DFT results

PBEsol ΔSCF on r2SCAN+rVV10 geometries predicts that a surface Al atom (bonded to 4 O and F, and to O of the adsorbate; 1.9 Å below the adsorbate-free surface's top heavy atom) beside intact adsorbed N2O on a-Al2O3 with F coverage of 7.2 nm⁻² (adsorption density 0.90 nm⁻²) (remark: its lab check passed, but had no case like this; one small patch, and a learned potential made the glass; the surface is metastable, as it has a lower form) has an Al 2p3/2 binding energy shift relative to the substrate peak of 0.82 eV.